Calculated properties

YMn3Al4O12 [Im-3], Pb substituting for Mn, 1 in 6 | r²SCAN (remark: not the ground state) | doped-site bond distance d_avg, averaged over the 4 nearest neighbours: 2.218 Å | atomic volume change ΔΩ/Ω_0: 3.163 %
wurtz-stannite Ag2CdS4Si, chromium-on-cadmium substitution, 1-in-4 replacement | SCAN+rVV10 | cell spin magnetic moment: 4 μ_B | maximum site-projected spin moment: 3.661 μ_B
La2RuFeSi4 [Amm2], neutral Ru vacancy, 32-atom cell | OFR2 | N(E) within ~0.4 eV of E_F: 0.564 states/eV per atom
AlCu3Ni4 [I4/mmm] | HSE06 (remark: doubtful: it includes the strain energy of another functional's geometry) | formation enthalpy: -0.1 eV/atom
Ag2Al7Ni6Rh [I-42m] | r²SCAN | N(E) within ~0.4 eV of E_F: 0.449 states/eV per atom
InNa2O4Rh [P2/m], lead-on-sodium substitution (site 1 of 2), 1-in-8 replacement | N12 (remark: doubtful: it includes the strain energy of another functional's geometry) | substitution energy: 3.1 eV
Bi2In2S3Te3 [Pm] | SCAN+rVV10 | calculated VBM–CBM gap: 0.6 eV
CdCl3Fr [Pm-3m], indium-on-cadmium substitution, 1-in-8 replacement | r²SCAN | lattice parameter a: 5.302 Å | doped-site bond distance d_avg, averaged over the 6 nearest neighbours: 2.641 Å | atomic volume change ΔΩ/Ω_0: 0.983 %
Ir2Mg2Si [P4/mbm], (100) facet, 9.1 Å slab | HSE06 (remark: doubtful: it includes the strain energy of another functional's geometry) | surface energy σ: 2.0 J/m^2
Al8CoCu2 [C2/m], (001) facet, 14.9 Å slab | PBEsol | N(E) within ~0.2 eV of E_F: 0.337 states/eV per atom
Pt2ScZn [P4/mmm] | HSE06 (remark: doubtful: it includes the strain energy of another functional's geometry) | formation enthalpy: -1.1 eV/atom
CaGePd [P21/c], (010) facet, 11.4 Å slab | SOGGA | N(E) within ~0.2 eV of E_F: 0.499 states/eV per atom